Calculated properties

At the r²SCAN level, the (100) face of Ge (germanium) in Fd-3m (Ge atom 0.82 Å beneath the top atom of a 19.9 Å slab, cleaved across a 1.42 Å interlayer gap, with a 8.03 × 8.03 Å reconstructed surface cell) shows a partial charge from Bader analysis of 0.03 e and a minimum Ge-Ge distance of 2.445 Å.
According to r²SCAN, the (10-10) face of TaN (tantalum nitride) in P-62m (ε-phase structure, 18.0 Å slab, with a stepped cut in a cell of 2.91 × 10.40 Å, on one of the slab's two faces, for the outermost Ta atom) (remark: r2SCAN probably overstates the clean faces' magnetism; may depend on the slab's thickness) has a partial charge from Bader analysis of 1.65 e and a nearest Ta–N separation of 2.088 Å.
According to r²SCAN, the (001) face of PtSi (platinum silicide) in Pnma (MnP-type structure, axes b < a < c, 17.9 Å slab, cut between atomic planes 0.98 Å apart, with Si outermost on both sides, reconstructed in a cell of 5.61 × 7.22 Å, on one of the slab's two faces, for the Pt atom 1.02 Å below the outermost atom) (remark: in r2SCAN the structure is unstable, or nearly so, even before it's strained) has a partial charge from Bader analysis of -1.22 e and a nearest Pt–Si separation of 2.38 Å.